Simulation summary

Task: estimate the r2SCAN result for near-interfacial V_O defect with one F atom added, a-Al₂O₃ on a-SiO₂ (depth in a-Al₂O₃ = 0.6 Å, relative to interface 1) (remark: one site in one model; shallow levels aren't counted; includes a wider rearrangement of the stack).
Answer: stable charge state at the VBM of amorphous Al₂O₃ 1 e and equilibrium defect charge in the n-type limit, E_F = E_C of amorphous Al₂O₃ -1 e